crystal  space group  functional  result
Mo7Mn  R-3m  r2SCAN  Mn–Mn nearest-neighbor distance 2.67 Å; Mo–Mo nearest-neighbor distance 2.67 Å
La8NiAu2  C2/m  r2SCAN  distance between the nearest lanthanum and gold atoms 3.03 Å; distance between the nearest lanthanum and nickel atoms 3.03 Å
V3Rh3Pt2  Immm  r2SCAN  distance between the nearest vanadium and rhodium atoms 2.63 Å; distance between the nearest vanadium and platinum atoms 2.65 Å
La2Mn3Ge5  Ibam  r2SCAN  distance between the nearest manganese and germanium atoms 2.50 Å; distance between the nearest lanthanum and germanium atoms 3.08 Å
NiTh5Se4  I4/m  r²SCAN+rVV10  distance between the nearest nickel and thorium atoms 2.79 Å; distance between the nearest thorium and selenium atoms 2.97 Å
Ce6Si4S17  P-1  r2SCAN  distance between the nearest silicon and sulfur atoms 2.09 Å; distance between the nearest cerium and sulfur atoms 2.79 Å
LaMgIr  Pnma  r2SCAN  distance between the nearest magnesium and iridium atoms 2.78 Å; distance between the nearest lanthanum and iridium atoms 3.01 Å
ScAsS  Pnma  r2SCAN  As–As nearest-neighbor distance 2.45 Å; distance between the nearest scandium and sulfur atoms 2.60 Å
Ti4Sn2N  Pbam  r2SCAN  distance between the nearest titanium and nitrogen atoms 2.05 Å; distance between the nearest titanium and tin atoms 2.78 Å
SbO2F  Cc  r2SCAN  distance between the nearest antimony and oxygen atoms 1.91 Å; distance between the nearest antimony and fluorine atoms 2.09 Å
Hg4OF6  P63mc  r2SCAN  distance between the nearest mercury and oxygen atoms 2.11 Å; distance between the nearest mercury and fluorine atoms 2.26 Å
ZnCrO4  C2/m  r2SCAN  distance between the nearest chromium and oxygen atoms 1.61 Å; distance between the nearest zinc and oxygen atoms 2.00 Å
Ti2MnPdPt2Al2  P-4m2  r2SCAN  distance between the nearest titanium and manganese atoms 2.66 Å; distance between the nearest titanium and platinum atoms 2.66 Å; distance between the nearest palladium and aluminum atoms 2.67 Å; distance between the nearest platinum and aluminum atoms 2.67 Å
Rb3H3As2O8  P1  r2SCAN  distance between the nearest hydrogen and oxygen atoms 1.01 Å; distance between the nearest arsenic and oxygen atoms 1.65 Å; distance between the nearest rubidium and oxygen atoms 2.82 Å
Ta3Nb3Ir2  Pmm2  r2SCAN  Nb–Nb nearest-neighbor distance 2.56 Å; distance between the nearest tantalum and niobium atoms 2.57 Å; Ta–Ta nearest-neighbor distance 2.58 Å; distance between the nearest tantalum and iridium atoms 2.86 Å; distance between the nearest niobium and iridium atoms 2.87 Å
Mg2Pt9Ag  P4/mmm  r2SCAN  distance between the nearest magnesium and platinum atoms 2.77 Å; Pt–Pt nearest-neighbor distance 2.77 Å; distance between the nearest platinum and silver atoms 2.79 Å
Ni2IrPd  Pmmm  r2SCAN  distance between the nearest nickel and iridium atoms 2.55 Å; distance between the nearest nickel and palladium atoms 2.62 Å
Y4Pd12Al  Im-3m  r2SCAN  distance between the nearest palladium and aluminum atoms 2.38 Å; Pd–Pd nearest-neighbor distance 2.77 Å; distance between the nearest yttrium and palladium atoms 2.96 Å
CsPF6  R-3  r2SCAN  distance between the nearest phosphorus and fluorine atoms 1.62 Å; distance between the nearest cesium and fluorine atoms 3.13 Å
C14H20N2O2S  P-1  r²SCAN+rVV10  distance between the nearest carbon and hydrogen atoms 1.08 Å; C–C nearest-neighbor distance 1.33 Å; distance between the nearest oxygen and sulfur atoms 1.45 Å; N–N nearest-neighbor distance 1.46 Å
ZrPdZn  P63/mmc  r2SCAN  distance between the nearest palladium and zinc atoms 2.61 Å; Zr–Zr nearest-neighbor distance 2.81 Å
MgHfPdZn  F-43m  r2SCAN  distance between the nearest hafnium and palladium atoms 2.80 Å; distance between the nearest magnesium and palladium atoms 2.80 Å; distance between the nearest magnesium and zinc atoms 2.80 Å
Eu3Sc2Sb3O14  Cm  r2SCAN  distance between the nearest antimony and oxygen atoms 1.94 Å; distance between the nearest scandium and oxygen atoms 1.99 Å; distance between the nearest europium and oxygen atoms 2.37 Å
C19H13ClO  Pc  r²SCAN+rVV10  distance between the nearest carbon and hydrogen atoms 1.08 Å; distance between the nearest carbon and oxygen atoms 1.23 Å; C–C nearest-neighbor distance 1.35 Å; distance between the nearest carbon and chlorine atoms 1.74 Å
LiSH  Ama2  r2SCAN  distance between the nearest hydrogen and sulfur atoms 1.34 Å; distance between the nearest lithium and sulfur atoms 2.49 Å
FeNi3Al  C2/m  r2SCAN  distance between the nearest iron and nickel atoms 2.43 Å; Ni–Ni nearest-neighbor distance 2.44 Å; distance between the nearest nickel and aluminum atoms 2.45 Å
Ca2CuSn  P4/mmm  r2SCAN  distance between the nearest calcium and copper atoms 3.08 Å; distance between the nearest calcium and tin atoms 3.31 Å
PuPt2  Fd-3m  r2SCAN  Pt–Pt nearest-neighbor distance 2.72 Å; distance between the nearest plutonium and platinum atoms 3.19 Å
CrFe3Pt12  P4/mmm  r2SCAN  distance between the nearest iron and platinum atoms 2.73 Å; Pt–Pt nearest-neighbor distance 2.73 Å; distance between the nearest chromium and platinum atoms 2.75 Å
Pr2USe5  Pnma  r²SCAN+rVV10  distance between the nearest uranium and selenium atoms 2.79 Å; distance between the nearest praseodymium and selenium atoms 3.04 Å
Na6MgBr8  Fm-3m  r²SCAN+rVV10  distance between the nearest magnesium and bromine atoms 2.71 Å; distance between the nearest sodium and bromine atoms 2.93 Å
CsH3F4  R-3c  r2SCAN  distance between the nearest hydrogen and fluorine atoms 0.98 Å; distance between the nearest cesium and fluorine atoms 3.05 Å